Calculated properties

formula & space group & functional & static ε$_{r}$ & observed \\
\hline
Sm$_{3}$(BO$_{3}$)S$_{3}$ & P-1, no. 2 & r2SCAN+rVV10 & 14.6 & - \\
KHoTi2O6 & Pmc21 & DFT (r2SCAN) & 67.2 & - \\
cesium indium fluoride Cs$_{2}$InF$_{5}$ & Cmmm, no. 65 & DFT (r2SCAN) & 9.2 & - \\
ordered Sr$_{0.5}$Ca$_{0.5}$O$_{2}$ & P2/c, no. 13 & hybrid DFT (HSE06) & 8.6 & - \\
sodium lithium gallium fluoride NaLi$_{2}$GaF$_{6}$ & R3, no. 146 & DFT (r2SCAN) & 8.0 & - \\
A-La$_{2}$O$_{3}$ & - & DFT (r2SCAN) & 26.1 & static permittivity = 30 (approximate) \\
ordered Sc$_{0.5}$Ga$_{0.5}$N & Pmc2$_{1}$, no. 26 & r2SCAN+rVV10 & 12.3 & - \\
Li2ZrCl6 & P-31m & r2SCAN+rVV10 & 12.6 & - \\
hexagonal LaBr$_{3}$ & P6$_{3}$/m, no. 176 & r2SCAN+rVV10 & 9.3 & - \\
ordered Mg$_{0.5}$Cd$_{0.5}$SiAs$_{2}$ & P222$_{1}$, no. 17 & r2SCAN+rVV10 & 12.1 & - \\
UB$_{2}$O$_{6}$ & C2, no. 5 & r2SCAN+rVV10 & 6.9 & - \\
AgGaGeSe$_{4}$ & I-4, no. 82 & DFT (r2SCAN) & 9.8 & - \\
β-Ca$_{2}$SiO$_{4}$ & P2$_{1}$/c, no. 14 & DFT (r2SCAN) & 12.0 & - \\
Li2CaGeO4 & I-42m & DFT (r2SCAN) & 9.5 & - \\
TlCa2SbTe4 & Cmmm & DFT (LDA) & 67.4 & - \\
Cd$_{2}$SbSe$_{2}$I$_{3}$ & R3m, no. 160 & DFT (r2SCAN) & 65.2 & - \\